DFT results

| compound | system | theory | remark | result |
|---|---|---|---|---|
| the reaction Ir(acac)(CO)2(g) + 1/2 BH3(g) → Ir(s) + 1/2 BH2OC(CH3)(CHC(CH3)(O))(g) + 2 CHCOH(g) + 1/2 CO2(g) | acac: acetylacetonate | rev-vdW-DF2 | this method missed its lab check, putting depositions too far uphill | electronic energy of reaction 4.03 eV; Gibbs free energy of reaction at 200 °C and 1 bar partial pressure of each gas 2.73 eV; Gibbs free energy of reaction at 300 °C and 1 bar partial pressure of each gas 2.48 eV; Gibbs free energy of reaction at 400 °C and 1 bar partial pressure of each gas 2.22 eV |
| amorphous-phase Si4O5N2 | reaction Si-O + H2O → Si-OH + H-O of one molecule with one Si-O bond, for one representative 1.62 Å Si–O bond, attacked Si coordinated by 3 O and 1 N, leaving O by 2 Si, Si–O–Si angle 124° | rev-vdW-DF2 on r2SCAN+rVV10 geometries | not checked against measurements; a learned potential made the glass | energy of the pre-reaction complex relative to the gas-phase molecule and the bare glass -0.46 eV |